- InB$_{2}$N$_{2}$P (space group #156): PBE0 theoretical smallest direct gap 1.957 eV